Calculated properties

* Nb3Al2C (P4132), Zn substituting for Al, 1 in 8: BEEF-vdW substitution energy E_sub 0.39 eV
* tetragonal CaPt7Bi2P2 (I4/mmm, #139), Cu substitutional on Pt (12-fold site), 1 in 14: hybrid DFT (HSE06) substitution energy E_sub 0.89 eV
* Ba3AlO5 (I4/mcm), Y substituting for Ba (10-fold site), 1 in 24: r²SCAN+SOC (remark: doubtful: it includes the strain energy of another functional's geometry) substitution energy E_sub -2.74 eV
* triclinic ScSbSe2Te (P1, #1), Sn substitutional on Sb (next to 6 Se), 1 in 6: HSE06+D3(BJ) substitution energy E_sub -0.16 eV
* CaF2-type CoSi2, As substitutional on Co, 1 in 8: hybrid DFT (HSE06) substitution energy E_sub 2.12 eV
* hexagonal MgB2, Ta substitutional on Mg, 1 in 18: PET-OMAD-S (machine-learned potential) substitution energy E_sub -1.99 eV
* rhombohedral Sc4RuZnGa2 (R-3m, #166), Au substitutional on Ru, 1 in 4: PET-OMat-S (machine-learned potential) substitution energy E_sub -0.42 eV
* orthorhombic PdSe2, Hf substitutional on Pd, 1 in 8: hybrid DFT (HSE06) (remark: doubtful: it includes the strain energy of another functional's geometry) substitution energy E_sub -1.69 eV
* monoclinic La3YPt8 (Cm, #8), Ni substitutional on Pt (site 1 of 4), 1 in 24: r²SCAN+rVV10 substitution energy E_sub 0.93 eV
* orthorhombic Sr2MgRh4As3 (C222, #21), Ag substitutional on Rh (site 2 of 3), 1 in 12: DFT-PBEsol substitution energy E_sub 1.36 eV
* SrNiCuZn (R3m), Cd substituting for Zn, 1 in 8: hybrid DFT (HSE06) (remark: doubtful: it includes the strain energy of another functional's geometry) substitution energy E_sub 0.37 eV
* orthorhombic HfZr2TiSi8 (Amm2, #38), Nb substitutional on Zr, 1 in 8: PET-OMat-S (machine-learned potential) substitution energy E_sub 0.73 eV
* L12 Ni3Sn, Lu substitutional on Sn, 1 in 8: MS-B86bl (remark: doubtful: it includes the strain energy of another functional's geometry) substitution energy E_sub -0.09 eV
* monoclinic Si5GeSn4 (C2, #5), Pb substitutional on Si (site 5 of 5), 1 in 15: AM05 (remark: doubtful: it includes the strain energy of another functional's geometry) substitution energy E_sub 0.49 eV
* tetragonal HfZrNb2Sn2 (I4mm, #107), Sb substitutional on Sn (next to 4 Hf, 4 Nb and 1 Zr), 1 in 10: optB88-vdW (remark: doubtful: it includes the strain energy of another functional's geometry) substitution energy E_sub -0.51 eV
* trigonal Zr4S2Se5Te (P3m1, #156), O substitutional on S (site 1 of 2), 1 in 6: r²SCAN+D3(BJ) substitution energy E_sub -1.98 eV